Crystal, Symmetry, Theory, Formation energy from the elements [eV per atom]
Pd5Se4, "I4/m, #87", DFT-LDA, -0.2